Task: estimate the DD-PBE0 result for interstitial H in amorphous InGaZnO4 of low density (5.53 g/cm³) (168-atom sample no. 4, Fermi level at the conduction band minimum, against ½H2) (remark: a learned potential made the glass; not checked against measurements).
Answer: formation energy at the most stable site (charge -1, counting only the hydride at -1) -0.03 eV